| Compound | Space group | Case | Method | Remark | Electron affinity [eV] |
|---|---|---|---|---|---|
| SnSb2Te4 | R-3m, no. 166 | 2D sheet, 2-layer stack | rev-vdW-DF2 | - | 4.51 |
| NbNO | I41md, no. 109 | (110) facet, 7.0 Å thick layer | HSE06@PBE | - | 3.81 |
| YScInN3 | I4mm, no. 107 | (110) facet, 4.7 Å thick layer | PBE | - | 2.91 |
| ZrSSe | - | 2D sheet | PW91 | doubtful | 5.23 |
| orthorhombic calcium chloride | Pnnm, no. 58 | (001) facet, 8.2 Å thick layer | HSE06 | - | 1.69 |
| ordered Hg0.5Mg0.5Se0.5Te0.5 | R3m, no. 160 | (11-20) facet, 11.2 Å thick layer | PBE | - | 4.19 |
| HfSSe | P3m1 | sheet, 3 layers | optB88-vdW | doubtful | 5.31 |
| Sc2InN3 | Immm, no. 71 | (010) facet, 9.2 Å thick layer | r2SCAN | - | 2.58 |
| ordered Hf0.5Zr0.5O2 | P21/m, no. 11 | (010) facet, 3.6 Å thick layer | PBE | - | 2.46 |
| 2H-LiNbS2 | - | (11-20) facet, 6.7 Å thick layer | PBE | - | 3.86 |
| GaAlNP | R3m, no. 160 | (11-20) facet, 7.1 Å thick layer | MS2 | - | 4.38 |
| ordered Cs3OI0.5Cl0.5 | P-6m2, no. 187 | (11-20) facet, 16.2 Å thick layer | LDA | - | 1.41 |